compound, symmetry, theory, calculated band gap [eV]
ThRuAsN, P4/nmm, r2SCAN, 0.0
AuScO2, "P6_3/mmc, hexagonal", HSE06, 3.0
Cd2Si2AsP3, "C2, monoclinic", HSE06, 1.9
Be2GeSiN4, "I-4, tetragonal", G0W0 with spin-orbit coupling, 5.4